Relaxed structures from a DFT study of a Ga vacancy near the interface of pseudomorphic Al0.25Ga0.75N on GaN(0001)

They can include metastable forms and reference structures, such as a clean host or a free molecule. Learned potentials proposed many of the starting structures, and made any amorphous part.

A periodic cell (Al40Ga279N320, net moment 3 μB), relaxed in HSE06:
639
Lattice="12.7344 11.0283 0 -12.7344 11.0283 0 0 0 25.7721" pbc="T T T"
N -0.001 1.841 0.713
N -4.779 4.595 0.713
N -1.591 4.595 0.713
N 1.588 4.594 0.713
N 4.776 4.594 0.712
N -6.368 7.352 0.668
N -3.185 7.355 0.713
N -0.001 7.352 0.668
N 3.182 7.355 0.713
N 6.366 7.352 0.665
N -11.142 10.108 0.713
N -7.962 10.108 0.713
N -4.775 10.108 0.713
N -1.595 10.108 0.713
N 1.592 10.108 0.713
N 4.772 10.109 0.713
N 7.96 10.109 0.712
N 11.139 10.108 0.712
N -9.552 12.866 0.669
N -6.368 12.868 0.712
N -3.185 12.866 0.668
N -0.001 12.869 0.713
N 3.182 12.867 0.668
N 6.366 12.869 0.713
N 9.55 12.867 0.669
N -4.779 15.623 0.709
N -1.591 15.622 0.712
N 1.589 15.623 0.713
N 4.776 15.623 0.713
N -3.185 18.383 0.709
N -0.001 18.381 0.668
N 3.182 18.383 0.713
Ga -3.185 3.671 1.336
Ga -0.001 3.676 1.349
Ga 3.182 3.671 1.336
Ga -4.781 6.436 1.336
Ga -1.588 6.436 1.336
Ga 1.586 6.436 1.336
Ga 4.779 6.436 1.334
Ga -9.552 9.19 1.349
Ga -6.368 9.185 1.336
Ga -3.185 9.19 1.349
Ga -0.001 9.185 1.336
Ga 3.182 9.191 1.349
Ga 6.366 9.184 1.334
Ga 9.549 9.19 1.347
Ga -11.139 11.95 1.336
Ga -7.965 11.95 1.336
Ga -4.772 11.95 1.336
Ga -1.598 11.95 1.336
Ga 1.595 11.95 1.336
Ga 4.769 11.95 1.336
Ga 7.963 11.95 1.336
Ga 11.137 11.95 1.336
Ga -6.368 14.705 1.347
Ga -3.185 14.699 1.334
Ga -0.001 14.705 1.349
Ga 3.182 14.699 1.336
Ga 6.366 14.705 1.349
Ga -4.781 17.464 1.334
Ga -1.589 17.465 1.334
Ga 1.586 17.464 1.336
Ga 4.779 17.465 1.336
Ga -0.001 20.213 1.336
N -3.185 3.674 3.293
N -0.001 3.676 3.301
N 3.182 3.674 3.293
N -4.778 6.435 3.293
N -1.591 6.435 3.293
N 1.589 6.435 3.293
N 4.776 6.435 3.292
N -9.552 9.19 3.301
N -6.368 9.188 3.293
N -3.185 9.19 3.301
N -0.001 9.188 3.293
N 3.182 9.191 3.301
N 6.366 9.188 3.292
N 9.55 9.19 3.3
N -11.142 11.948 3.293
N -7.962 11.948 3.293
N -4.775 11.948 3.293
N -1.595 11.948 3.293
N 1.593 11.949 3.293
N 4.772 11.949 3.293
N 7.96 11.949 3.293
N 11.14 11.949 3.293
N -6.368 14.704 3.3
N -3.185 14.702 3.292
N -0.001 14.704 3.301
N 3.183 14.702 3.293
N 6.366 14.705 3.301
N -4.778 17.463 3.292
N -1.591 17.463 3.292
N 1.589 17.463 3.293
N 4.776 17.463 3.293
N -0.001 20.217 3.293
Ga -0.001 1.837 3.93
Ga -4.776 4.596 3.93
Ga -1.594 4.596 3.93
Ga 1.591 4.596 3.93
Ga 4.773 4.596 3.929
Ga -6.368 7.352 3.934
Ga -3.185 7.351 3.93
Ga -0.001 7.353 3.933
Ga 3.182 7.351 3.929
Ga 6.366 7.352 3.932
Ga -11.145 10.11 3.93
Ga -7.959 10.11 3.93
Ga -4.778 10.11 3.93
Ga -1.592 10.11 3.93
Ga 1.59 10.11 3.93
Ga 4.775 10.11 3.929
Ga 7.957 10.11 3.929
Ga 11.142 10.11 3.929
Ga -9.552 12.866 3.933
Ga -6.368 12.865 3.929
Ga -3.185 12.866 3.932
Ga -0.001 12.865 3.93
Ga 3.182 12.867 3.933
Ga 6.366 12.866 3.93
Ga 9.55 12.867 3.933
Ga -4.776 15.624 3.929
Ga -1.594 15.624 3.929
Ga 1.592 15.624 3.93
Ga 4.773 15.624 3.93
Ga -3.185 18.38 3.929
Ga -0.001 18.381 3.932
Ga 3.182 18.38 3.93
N -0.001 1.838 5.887
N -4.776 4.596 5.887
N -1.593 4.596 5.887
N 1.591 4.596 5.886
N 4.774 4.595 5.886
N -6.368 7.352 5.889
N -3.185 7.352 5.887
N -0.001 7.353 5.888
N 3.182 7.352 5.886
N 6.366 7.352 5.887
N -11.144 10.11 5.886
N -7.96 10.109 5.887
N -4.777 10.109 5.887
N -1.593 10.109 5.887
N 1.59 10.11 5.886
N 4.775 10.11 5.886
N 7.957 10.11 5.886
N 11.142 10.11 5.886
N -9.552 12.866 5.888
N -6.368 12.866 5.886
N -3.185 12.866 5.888
N -0.001 12.866 5.886
N 3.182 12.867 5.888
N 6.366 12.867 5.886
N 9.55 12.867 5.888
N -4.776 15.624 5.885
N -1.593 15.623 5.886
N 1.591 15.624 5.886
N 4.774 15.624 5.887
N -3.185 18.38 5.885
N -0.001 18.381 5.888
N 3.183 18.38 5.887
Ga -3.185 3.677 6.523
Ga -0.001 3.676 6.523
Ga 3.182 3.676 6.522
Ga -4.776 6.433 6.523
Ga -1.593 6.433 6.523
Ga 1.591 6.433 6.522
Ga 4.774 6.433 6.521
Ga -9.552 9.19 6.523
Ga -6.368 9.191 6.523
Ga -3.185 9.191 6.523
Ga -0.001 9.191 6.523
Ga 3.182 9.191 6.522
Ga 6.366 9.191 6.521
Ga 9.55 9.191 6.521
Ga -11.144 11.947 6.523
Ga -7.96 11.947 6.523
Ga -4.777 11.947 6.522
Ga -1.592 11.947 6.522
Ga 1.59 11.947 6.523
Ga 4.775 11.948 6.522
Ga 7.957 11.948 6.522
Ga 11.142 11.948 6.522
Ga -6.368 14.704 6.521
Ga -3.185 14.704 6.521
Ga -0.001 14.704 6.521
Ga 3.183 14.705 6.523
Ga 6.366 14.705 6.523
Ga -4.776 17.461 6.521
Ga -1.593 17.461 6.521
Ga 1.591 17.461 6.522
Ga 4.774 17.462 6.523
Ga -0.001 20.219 6.522
N -3.185 3.677 8.479
N -0.001 3.676 8.481
N 3.181 3.676 8.477
N -4.776 6.434 8.479
N -1.593 6.434 8.479
N 1.59 6.433 8.478
N 4.774 6.433 8.477
N -9.552 9.19 8.481
N -6.368 9.191 8.479
N -3.185 9.191 8.481
N -0.001 9.191 8.479
N 3.182 9.191 8.479
N 6.366 9.191 8.477
N 9.55 9.191 8.479
N -11.144 11.947 8.479
N -7.96 11.947 8.478
N -4.777 11.947 8.478
N -1.592 11.947 8.478
N 1.591 11.947 8.479
N 4.775 11.948 8.478
N 7.958 11.949 8.477
N 11.142 11.948 8.478
N -6.368 14.704 8.479
N -3.184 14.704 8.477
N 0 14.704 8.479
N 3.183 14.705 8.479
N 6.366 14.705 8.481
N -4.776 17.461 8.477
N -1.592 17.461 8.477
N 1.591 17.461 8.478
N 4.774 17.462 8.479
N -0.001 20.219 8.477
Ga -0.001 1.837 9.116
Ga -4.775 4.596 9.116
Ga -1.594 4.596 9.116
Ga 1.591 4.596 9.115
Ga 4.772 4.595 9.112
Ga -6.368 7.353 9.114
Ga -3.185 7.351 9.116
Ga -0.001 7.352 9.113
Ga 3.182 7.351 9.114
Ga 6.366 7.352 9.11
Ga -11.145 10.11 9.116
Ga -7.959 10.11 9.116
Ga -4.778 10.11 9.116
Ga -1.592 10.11 9.116
Ga 1.59 10.11 9.116
Ga 4.775 10.111 9.114
Ga 7.957 10.111 9.111
Ga 11.143 10.111 9.114
Ga -9.552 12.866 9.113
Ga -6.368 12.864 9.114
Ga -3.185 12.865 9.112
Ga -0.001 12.865 9.115
Ga 3.183 12.866 9.113
Ga 6.366 12.866 9.115
Ga 9.55 12.867 9.113
Ga -4.775 15.623 9.112
Ga -1.593 15.623 9.112
Ga 1.592 15.624 9.115
Ga 4.773 15.624 9.116
Ga -3.184 18.38 9.112
Ga 0 18.381 9.111
Ga 3.183 18.379 9.116
N -0.001 1.836 11.073
N -4.774 4.597 11.073
N -1.595 4.597 11.073
N 1.593 4.597 11.072
N 4.77 4.595 11.067
N -6.368 7.353 11.068
N -3.185 7.35 11.073
N -0.001 7.352 11.068
N 3.182 7.35 11.07
N 6.366 7.352 11.065
N -11.147 10.11 11.073
N -7.958 10.111 11.073
N -4.779 10.111 11.073
N -1.59 10.11 11.073
N 1.59 10.11 11.073
N 4.776 10.111 11.07
N 7.956 10.113 11.067
N 11.145 10.112 11.071
N -9.553 12.866 11.067
N -6.369 12.862 11.071
N -3.184 12.865 11.065
N 0 12.863 11.072
N 3.183 12.866 11.068
N 6.366 12.864 11.072
N 9.55 12.867 11.067
N -4.774 15.623 11.069
N -1.593 15.623 11.067
N 1.594 15.625 11.072
N 4.772 15.625 11.073
N -3.184 18.378 11.069
N 0 18.381 11.065
N 3.183 18.378 11.073
Ga -3.185 3.675 11.71
Ga -0.002 3.677 11.699
Ga 3.182 3.673 11.71
Ga -4.778 6.435 11.711
Ga -1.591 6.435 11.711
Ga 1.589 6.435 11.711
Ga 4.774 6.432 11.703
Ga -9.553 9.19 11.7
Ga -6.368 9.189 11.711
Ga -3.185 9.191 11.7
Ga 0 9.188 11.711
Ga 3.184 9.19 11.7
Ga 6.367 9.191 11.703
Ga 9.549 9.193 11.694
Ga -11.143 11.948 11.711
Ga -7.963 11.948 11.711
Ga -4.775 11.949 11.712
Ga -1.594 11.948 11.711
Ga 1.594 11.948 11.711
Ga 4.773 11.948 11.711
Ga 7.96 11.95 11.71
Ga 11.139 11.949 11.711
Ga -6.371 14.703 11.694
Ga -3.182 14.701 11.705
Ga 0 14.703 11.698
Ga 3.183 14.702 11.71
Ga 6.366 14.705 11.699
Ga -4.777 17.462 11.7
Ga -1.589 17.461 11.705
Ga 1.589 17.463 11.71
Ga 4.776 17.463 11.711
Ga -0.002 20.216 11.711
N -0.002 3.677 13.647
N -9.554 9.19 13.648
N -3.185 9.192 13.648
N 3.187 9.188 13.65
N 9.547 9.193 13.639
N -6.372 14.705 13.639
N 0.002 14.702 13.647
N 6.366 14.706 13.648
N -3.185 3.643 13.671
N 3.181 3.64 13.671
N 4.804 6.445 13.661
N -4.807 6.452 13.671
N -1.563 6.452 13.671
N 1.562 6.451 13.672
N -6.368 9.157 13.672
N 0 9.156 13.672
N 6.371 9.158 13.661
N -11.115 11.964 13.672
N -7.991 11.965 13.672
N -4.747 11.968 13.673
N -1.622 11.965 13.671
N 1.623 11.963 13.672
N 4.746 11.964 13.672
N 7.988 11.967 13.671
N 11.11 11.965 13.671
N -3.18 14.67 13.662
N 3.184 14.669 13.671
N -4.803 17.477 13.668
N -1.562 17.474 13.662
N 1.56 17.478 13.671
N 4.805 17.48 13.671
N -0.004 20.183 13.673
Al 6.372 7.349 14.25
Ga -0.002 1.84 14.287
Ga -4.778 4.596 14.288
Ga -1.592 4.596 14.288
Ga 1.588 4.594 14.287
Ga 4.775 4.593 14.286
Al -6.368 7.353 14.274
Ga -3.185 7.355 14.288
Al 0 7.352 14.274
Ga 3.187 7.351 14.291
Ga -11.145 10.107 14.289
Ga -7.963 10.108 14.288
Ga -4.775 10.111 14.289
Ga -1.593 10.108 14.288
Ga 1.596 10.106 14.289
Ga 4.778 10.106 14.291
Ga 7.96 10.11 14.286
Ga 11.136 10.108 14.289
Al -9.554 12.865 14.274
Ga -6.37 12.872 14.289
Al -3.184 12.869 14.275
Ga 0.001 12.866 14.288
Al 3.184 12.866 14.274
Ga 6.366 12.87 14.288
Al 9.55 12.868 14.274
Ga -4.777 15.631 14.272
Ga -1.59 15.621 14.283
Ga 1.59 15.622 14.287
Ga 4.776 15.623 14.288
Ga -3.192 18.377 14.273
Al -0.004 18.378 14.274
Ga 3.182 18.382 14.287
N 6.209 7.443 16.117
N 0 1.878 16.244
N -4.807 4.581 16.245
N -1.564 4.58 16.245
N 1.556 4.578 16.245
N 4.792 4.57 16.245
N -6.368 7.353 16.169
N -3.186 7.388 16.245
N -0.003 7.352 16.169
N 3.176 7.382 16.248
N -11.116 10.09 16.246
N -7.993 10.086 16.244
N -4.746 10.093 16.246
N -1.621 10.088 16.245
N 1.624 10.09 16.246
N 4.745 10.101 16.248
N 7.988 10.107 16.245
N 11.116 10.108 16.247
N -9.557 12.863 16.17
N -6.38 12.888 16.247
N -3.176 12.857 16.171
N 0.003 12.897 16.245
N 3.183 12.869 16.169
N 6.365 12.907 16.245
N 9.55 12.873 16.17
N -4.808 15.397 16.184
N -1.551 15.599 16.243
N 1.564 15.605 16.245
N 4.805 15.608 16.245
N 0.01 18.378 16.171
N 3.185 18.414 16.244
N -3.006 18.521 16.185
Ga -3.186 3.673 16.849
Al -0.004 3.679 16.845
Ga -4.784 6.439 16.848
Ga -1.588 6.439 16.849
Ga 1.578 6.436 16.849
Al -9.555 9.188 16.845
Ga -6.368 9.182 16.848
Al -3.185 9.191 16.844
Ga 0.002 9.18 16.848
Al 3.188 9.187 16.844
Ga -11.141 11.949 16.849
Ga -1.594 11.944 16.85
Ga 1.602 11.949 16.848
Ga -4.77 11.954 16.848
Ga 4.767 11.957 16.849
Al 0.008 14.698 16.845
Ga 3.185 14.697 16.849
Al 6.366 14.709 16.845
Ga 1.591 17.463 16.85
Ga 4.784 17.467 16.848
Ga -0.005 20.209 16.848
Ga 3.171 3.663 16.85
Ga 4.773 6.415 16.867
Ga 6.381 9.2 16.867
Al 9.543 9.232 16.864
Ga -7.977 11.942 16.85
Ga 7.964 11.964 16.85
Ga 11.137 11.964 16.85
Al -6.407 14.688 16.864
Ga -3.154 14.69 16.864
Ga -1.566 17.441 16.864
N -0.003 3.678 18.738
N -9.553 9.189 18.737
N -3.185 9.191 18.737
N 3.183 9.19 18.738
N 9.55 9.204 18.745
N -6.38 14.697 18.745
N 0.001 14.703 18.738
N 6.366 14.707 18.738
N -3.186 3.641 18.807
N 3.179 3.637 18.808
N 4.795 6.448 18.814
N -4.809 6.453 18.806
N -1.562 6.453 18.806
N 1.554 6.451 18.807
N -6.369 9.153 18.806
N 0 9.152 18.806
N 6.364 9.165 18.814
N -11.114 11.966 18.807
N -7.997 11.962 18.808
N -4.745 11.966 18.806
N -1.622 11.963 18.807
N 1.625 11.966 18.806
N 4.741 11.971 18.807
N 7.99 11.97 18.808
N 11.109 11.971 18.808
N -3.175 14.659 18.81
N 3.183 14.668 18.806
N -1.55 17.475 18.81
N 1.562 17.479 18.807
N 4.808 17.481 18.806
N -0.002 20.181 18.807
N -4.807 17.479 18.977
Ga -0.001 1.849 19.412
Ga -4.784 4.593 19.411
Ga -1.587 4.593 19.411
Ga 1.581 4.591 19.412
Ga 4.776 4.59 19.421
Al -6.368 7.353 19.409
Ga -3.186 7.361 19.41
Al -0.003 7.352 19.41
Ga 3.174 7.361 19.413
Al 6.343 7.366 19.4
Ga -11.138 10.105 19.41
Ga -7.969 10.103 19.412
Ga -4.77 10.105 19.41
Ga -1.599 10.103 19.411
Ga 1.597 10.105 19.41
Ga 4.762 10.113 19.413
Ga 7.963 10.111 19.421
Ga 11.139 10.112 19.414
Al -9.555 12.865 19.411
Ga -6.372 12.866 19.414
Al -3.182 12.86 19.411
Ga 0.001 12.873 19.411
Al 3.182 12.869 19.41
Ga 6.365 12.878 19.412
Al 9.549 12.87 19.411
Ga -4.782 15.599 19.392
Ga -1.582 15.617 19.419
Ga 1.585 15.619 19.412
Ga 4.781 15.621 19.411
Ga -3.167 18.397 19.392
Al 0.005 18.381 19.411
Ga 3.184 18.388 19.412
N -6.368 7.353 21.299
N -0.003 7.352 21.3
N 6.356 7.358 21.299
N -9.553 12.866 21.301
N -3.184 12.863 21.3
N 3.182 12.868 21.3
N 9.549 12.868 21.301
N 0.001 18.381 21.3
N -0.001 1.877 21.37
N -4.809 4.577 21.369
N -1.561 4.577 21.369
N 1.557 4.577 21.37
N 4.804 4.576 21.375
N -3.185 7.39 21.369
N 3.179 7.391 21.371
N -11.111 10.091 21.369
N -7.993 10.089 21.369
N -4.745 10.09 21.368
N -1.625 10.09 21.369
N 1.622 10.091 21.369
N 4.74 10.094 21.371
N 7.99 10.094 21.375
N 11.111 10.094 21.371
N -6.37 12.9 21.371
N -0.001 12.903 21.369
N 6.366 12.905 21.37
N -4.809 15.596 21.366
N -1.559 15.604 21.373
N 1.559 15.605 21.37
N 4.806 15.606 21.369
N -3.177 18.422 21.366
N 3.183 18.418 21.369
Ga -3.185 3.669 21.973
Al -0.002 3.677 21.975
Ga 3.18 3.666 21.975
Ga -4.784 6.438 21.973
Ga -1.586 6.438 21.973
Ga 1.581 6.438 21.974
Ga 4.778 6.438 21.974
Al -9.552 9.19 21.974
Ga -6.368 9.182 21.973
Al -3.185 9.19 21.973
Ga -0.001 9.181 21.973
Al 3.181 9.191 21.975
Ga 6.364 9.185 21.974
Al 9.551 9.192 21.973
Ga -11.137 11.951 21.973
Ga -7.969 11.95 21.974
Ga -4.769 11.95 21.973
Ga -1.6 11.951 21.973
Ga 1.598 11.952 21.973
Ga 4.766 11.954 21.974
Ga 7.965 11.955 21.975
Ga 11.134 11.954 21.974
Al -6.369 14.702 21.973
Ga -3.185 14.694 21.972
Al 0 14.704 21.975
Ga 3.183 14.697 21.973
Al 6.366 14.706 21.974
Ga -4.784 17.466 21.953
Ga -1.584 17.467 21.972
Ga 1.584 17.466 21.973
Ga 4.782 17.466 21.973
Ga -0.001 20.21 21.973
N -3.185 3.637 23.93
N 3.181 3.636 23.931
N -0.002 3.677 23.868
N -4.811 6.454 23.929
N -1.559 6.454 23.93
N 1.556 6.453 23.93
N 4.807 6.453 23.93
N -9.552 9.19 23.867
N -6.369 9.151 23.929
N -3.185 9.191 23.867
N -0.001 9.151 23.93
N 3.182 9.191 23.868
N 6.365 9.152 23.93
N 9.55 9.191 23.867
N -11.11 11.967 23.93
N -7.995 11.967 23.93
N -4.742 11.967 23.93
N -1.627 11.967 23.93
N 1.625 11.967 23.93
N 4.74 11.968 23.93
N 7.992 11.969 23.931
N 11.107 11.968 23.93
N -6.369 14.704 23.867
N -3.184 14.664 23.929
N 0 14.704 23.868
N 3.183 14.665 23.93
N 6.366 14.705 23.867
N -4.811 17.481 23.919
N -1.558 17.481 23.929
N 1.557 17.481 23.93
N 4.809 17.482 23.93
N -0.001 20.179 23.93
Ga -0.001 1.844 24.532
Ga -4.781 4.593 24.532
Ga -1.589 4.593 24.532
Ga 1.586 4.593 24.532
Ga 4.778 4.592 24.531
Al -6.368 7.353 24.541
Ga -3.185 7.358 24.532
Al -0.002 7.353 24.541
Ga 3.182 7.358 24.532
Al 6.367 7.352 24.537
Ga -11.14 10.107 24.532
Ga -7.965 10.107 24.532
Ga -4.772 10.107 24.532
Ga -1.598 10.107 24.532
Ga 1.595 10.107 24.532
Ga 4.769 10.107 24.532
Ga 7.962 10.107 24.531
Ga 11.137 10.107 24.532
Al -9.552 12.866 24.541
Ga -6.369 12.871 24.531
Al -3.185 12.866 24.541
Ga -0.001 12.871 24.532
Al 3.182 12.867 24.541
Ga 6.366 12.872 24.532
Al 9.55 12.867 24.542
Ga -4.781 15.623 24.527
Ga -1.589 15.621 24.531
Ga 1.586 15.621 24.532
Ga 4.779 15.621 24.532
Ga -3.187 18.385 24.527
Al -0.001 18.381 24.541
Ga 3.182 18.386 24.532
